Calculated properties

HSEsol run on ZnBe2O3 [Cmc21, No. 36] finished: calculated band-gap energy = 5.8 eV
r²SCAN run on Zn2Ga4Se5S3 [Cm, No. 8] finished: modulus of rigidity = 29 GPa, elastic modulus (E) = 73 GPa